ordered PbS0.75Se0.25 in P4/mmm, tetragonal was studied in DFT-PBEsol, where its minimum optical phonon frequency ω_min at the Γ point (imaginary modes negative) equals 29.97 cm^-1.

Within DFT-PBEsol, SrCuSn in P63/mmc, hexagonal is found to have a minimum optical phonon frequency ω_min at the Γ point (imaginary modes negative) of 57.36 cm^-1, a phonon contribution to the basal-plane electrical resistivity at 300 K of 32.74 micro-ohm cm, a phonon resistivity ρ_ph parallel to c at T = 300 K of 222.6 micro-ohm cm, an electron-phonon coupling parameter of 0.670 and a 300 K electron mean free path of 4.300 nm.

Within PET-OMAD-S (machine-learned potential), CuInGe in F-43m, cubic is found to have a minimum optical phonon frequency ω_min at the Γ point (imaginary modes negative) of 48.96 cm^-1.

ZrTaSi in I4/mmm, tetragonal (sheared by +1.5% between the [001] and [100] axes) was studied in DFT-PBEsol, where its minimum optical phonon frequency ω_min at the Γ point (imaginary modes negative) equals 137.1 cm^-1.

Ta4CoSi in I422, tetragonal (-0.8% [110] uniaxial strain) was studied in DFT-PBEsol, where its minimum optical phonon frequency ω_min at the Γ point (imaginary modes negative) equals 90.19 cm^-1.

ordered Ta0.5Nb0.5Mo4 in Cmmm, orthorhombic (+2% biaxial strain parallel to (001), zero out-of-plane strain) was studied in DFT-r2SCAN, where its minimum optical phonon frequency ω_min at the Γ point (imaginary modes negative) equals 102.3 cm^-1.

IrRhCdPb in F-43m, cubic (lattice parameters set to IrRhCdGa values) was studied in LDA+SOC, where its minimum optical phonon frequency ω_min at the Γ point (imaginary modes negative) equals 162.1 cm^-1.

Within DFT-PBEsol, Cu2Te in P63/mmc, hexagonal is found to have a minimum optical phonon frequency ω_min at the Γ point (imaginary modes negative) of -30.13 cm^-1.

Within Stillinger-Weber (force field), ordered Cd0.5Zn0.5Te in P-4m2, tetragonal is found to have a minimum optical phonon frequency ω_min at the Γ point (imaginary modes negative) of 49.37 cm^-1.

CsNaCdSnS4 in I-4, tetragonal was studied in revPBE0+SOC, where its minimum optical phonon frequency ω_min at the Γ point (imaginary modes negative) equals 54.21 cm^-1.

Within AM05, rutile GeO2 in P42/mnm, tetragonal is found to have a minimum optical phonon frequency ω_min at the Γ point (imaginary modes negative) of 106.4 cm^-1.

Within MACE-MPA-0 (machine-learned potential), Pd5Pt in P4/mmm (on the lattice of Pd5Ni) is found to have a minimum optical phonon frequency ω_min at the Γ point (imaginary modes negative) of 72.68 cm^-1.

Within DFT-r2SCAN, ZnTlAlSe3Te in P1, triclinic ((001) in-plane biaxial strain of -1.5%) is found to have a minimum optical phonon frequency ω_min at the Γ point (imaginary modes negative) of 55.45 cm^-1.

Ti2Ru3P2 in R3m, rhombohedral was studied in DFT-HSE06, where its minimum optical phonon frequency ω_min at the Γ point (imaginary modes negative) equals 156.5 cm^-1.

Te2O3F2 in P-1, triclinic ((001) in-plane biaxial strain of +1%) was studied in HSE06+D3(BJ), where its minimum optical phonon frequency ω_min at the Γ point (imaginary modes negative) equals 77.01 cm^-1.

Within Tersoff (force field), hexagonal-diamond Ge in P63/mmc (-2% uniaxial strain along [1-100]) is found to have a minimum optical phonon frequency ω_min at the Γ point (imaginary modes negative) of 111.7 cm^-1.